DFT results

At the HSE06 on r²SCAN geometries level, an O atom (bonded to 2 In and 1 Zn; 3.81 Å from the defect) at interstitial H (charge +1; as a hydroxyl; nearest metals Ga at 2.4 Å, In at 2.5 Å, In at 2.7 Å, In at 2.9 Å and In at 3.0 Å) in a-InGaZnO$_{4}$ (remark: such values missed their lab check; a learned potential made the glass) shows a C_Q(¹⁷O) of 5.33 MHz. At the r²SCAN+rVV10 level, XeF$_{2}$ adsorbed on bare Ti-terminated TiN(111) (coverage 1.08 per nm², reacted: split into Xe (on Ti) and 2 × F (on Ti), 2 Xe-F bonds opened) (remark: the slab's magnetism is unchecked; the slab's magnetism is probably much exaggerated) shows a nonlocal dispersion contribution to the adsorption energy of -0.28 eV.